DFT results

formula, space group, case, theory, result, observed
strontium manganese tungsten oxide (Sr₂MnWO₆), #148, -, r2SCAN, net moment 0.00 μB/atom, -
B1 F5 V1, #15, -, r2SCAN+U, net moment 0.00 μB/atom, -
rubidium lead antimonide (RbPbSb), #186, -, HSEsol, calculated least direct gap 0.80 eV; density 5.85 g/cm³; energy above competing phases -19 meV/atom, -
cesium cadmium antimonide (CsCdSb), #109, -, HSEsol, net moment 0.00 μB/atom, -
rubidium vanadium fluoride (RbVF₃), #221, -, r2SCAN+rVV10, largest atomic moment 2.25 μB; magnetisation 0.00 T; lead of parallel spins over the best other order -46 meV per magnetic atom, -
thallium lead mercury selenide (Tl₂PbHgSe₄), #23, -, r2SCAN+rVV10, energy of formation -0.34 eV/atom, -
As1 Co1 O4, #152, -, r2SCAN+U, net moment 0.00 μB/atom, -
Ni-Ga compound Ni₇Ga₉, #146, -, PBE, energy of formation -0.32 eV/atom, -
C2 Cl4 N3 P1, #63, -, r2SCAN+D4, lattice energy 86.3 kJ/mol, -
As2 Mn5 O12, #148, -, r2SCAN, calculated band gap 0.76 eV, -
rubidium nickel chromium fluoride (RbNiCrF₆), #131, -, r2SCAN, energy of formation -2.79 eV/atom, -
K2Ag2Cr3O11, P1, no spin, r2SCAN+U, energy of formation -1.58 eV/atom, -
cesium lithium cerium bromide (Cs₂LiCeBr₆), #225, -, r2SCAN+rVV10, density 4.28 g/cm³; energy above competing phases 0 meV/atom; cohesive energy 3.72 eV/atom, -
α-LiGaO2, R-3m, -, HSE06, calculated band gap 5.92 eV, "LiGaO2 (orthorhombic, Pna21): band gap = 5.6 eV"
Ba2SeI2, Pnma, -, r2SCAN, calculated band gap 2.46 eV, -
KZn4Sb3, P4/mmm, -, r2SCAN+rVV10, bulk modulus 32 GPa, -
H1 Na1 S1, #9, -, r2SCAN, energy of formation -0.81 eV/atom, "H1 Na1 S1 (II, R-3m): formation enthalpy = -56.5 kcal/mol"
sodium scandium sulfide (NaScS₂), #141, -, r2SCAN, density 2.80 g/cm³; energy above competing phases 86 meV/atom; cohesive energy 4.69 eV/atom, -
Mn3SiN4, P21, -, r2SCAN, energy of formation -0.72 eV/atom, -
Y-Ir-Ga compound YIr₃Ga₂, #191, -, r2SCAN, net moment 0.00 μB/atom, -
Ba2La3Sb3As, P63/mcm, -, r2SCAN, energy of formation -1.39 eV/atom, -
Sc1 Se3 Si1, #162, -, HSE06, calculated band gap 1.93 eV, -
Al2 F1 O5 Ta1, #31, -, r2SCAN+D4, net moment 0.00 μB/atom, -
PtCuGa3, P3m1, -, r2SCAN+rVV10, net moment 0.00 μB/atom, -
rubidium lutetium beryllium fluoride (RbLuBeF₆), #11, -, HSE06, calculated band gap 9.82 eV, -
MoAlB MAB phase, -, -, PBE, net moment 0.00 μB/atom, -
B2 Cd1 F8, #87, -, r2SCAN0, energy of formation -3.03 eV/atom, -
Re-Co-Be compound Re₂Co₃Be, #194, no spin, r2SCAN, volume 10.9 Å³/atom, -
copper zinc chloride (Cu₂ZnCl₄), #121, -, r2SCAN+rVV10, density 3.81 g/cm³; energy above competing phases 29 meV/atom; cohesive energy 3.11 eV/atom, -
usovite-type Ba₂CaCuCr₂F₁₄, -, -, r2SCAN+U, energy of formation -3.46 eV/atom, -
lead platinum iodide (Pb₂PtI₆), #14, -, r2SCAN+rVV10, energy of formation -0.51 eV/atom, -
orthorhombic CsAgCl₂, -, -, r2SCAN, energy of formation -1.47 eV/atom, -